{"compound": "inverse spinel dilithium nickel tetrafluoride", "space_group": "P4₁22", "method": "DFT (r2SCAN)", "remark": "the magnetic order is undecided", "largest local moment [Bohr magnetons]": 1.71, "saturation magnetic polarisation Js [T]": 0.00, "E(lowest non-FM order) − E(FM) [meV per magnetic atom]": 0.0}